Calculated properties

crystal	system	functional	remark	computed change in the band gap on doping (between the host-like band edges) [eV]
Na-doped ZnSe (F-43m, 3.4×10²⁰ cm⁻³, 1.56% of Zn sites substituted)	periodic array of neutral dopants, at the undoped r2SCAN lattice, no spin-orbit coupling	TASK on r2SCAN geometries	the same calculation in HSE06 missed its lab check	-0.004